Calculated properties

amorphous InGaZnO4 quenched at 270 K/ps, In atom (with a share of the trapped electrons; neighbours O at 2.16, 2.22, 2.23 and 2.34 Å; nearest metal Zn at 2.61 Å; 1.88 Å from the defect) at an O vacancy holding one H (charge -1; as H on metal; the missing O was bonded to 2 In and 1 Ga; nearest metals Zn at 1.5 Å, In at 1.9 Å, Zn at 2.1 Å, Zn at 2.6 Å and Ga at 3.0 Å) | r2SCAN ΔSCF (remark: not checked against measurements; a learned potential made the glass; metals trap two of the electrons, and in HSE06 such forms are almost never as stable as charge +1; includes a lasting rearrangement of the glass; without the cell's charged background, about 0.2 eV higher per unit of positive charge) | core-level In 3d binding-energy shift (relative to its element's mean in the defect-free film) -0.10 eV